Simulation summary

An In atom (bonded to 5 O; 3.14 Å from the defect) at interstitial H (charge -1; as H on metal; nearest metals Zn at 1.7 Å, Zn at 1.8 Å, Zn at 2.9 Å, Zn at 2.9 Å and In at 3.1 Å) in amorphous oxide with a metal composition of In:Ga:Zn = 5:1:6 was studied in LAK on r²SCAN geometries (remark: such values missed their lab check, which had only other elements; a learned potential made the glass; usually not the lowest form at this charge), where its ¹¹⁵In quadrupolar coupling constant C_Q equals 197 MHz.

Within r²SCAN ΔSCF on HSE06 geometries, an added Cl atom (bonded to 1 Si at 2.01 Å; 4.9 Å into the amorphous SiO2 from the interface) at a Si dangling bond (backed by three O) with added Cl (charge 0; 4.6 Å into the amorphous SiO2 from the interface) in a stack of Si(110)–SiO₂ interface (remark: atoms' shifts narrowly missed their lab check; one small model of the interface) is found to have a Cl 2p3/2 peak position in binding energy (zero at the Si VBM, one-point experimental calibration) of 199.45 eV.

Within DFT-r2SCAN, polar orthorhombic (Pca21) HfO₂ with Al on 12.5% of the cation sites and compensating vacancies on 3.12% of the O sites (biaxially strained (0%) (111) film, single Hf₂₈Al₄O₆₂ SQS, coherent polarization reversal, O-crossing path through Pbcm (cation planes traversed)) (remark: not checked against measurements; a more distorted form of the stress-free polar phase is lower) is found to have a polarization switching barrier of 200.4 meV per formula unit, an energy of the switched state referenced to the as-built state, dopants staying on the same sites of 23.3 meV per formula unit and a spontaneous polarization Ps (half the switched charge along c) of 86.5 μC/cm².

the rock-salt phase of Al₀.₆₇Sc₀.₃₃N containing 2.08 at.% Si (cation basis) and 2.08 at.% C (anion basis) (zero stress, one Al₃₁Sc₁₆SiCN₄₇ special quasirandom structure (SQS)) was studied in DFT-PBEsol (remark: not checked against measurements), where its lattice parameter a equals 4.212 Å.